Calculated properties

Task: estimate the r2SCAN+rVV10 result for the (1 0 0) tetragonal VHfTaC3 surface (I4mm) (4.7 Å film).
Answer: DOS within ~0.2 eV of EF 0.482 states/eV per atom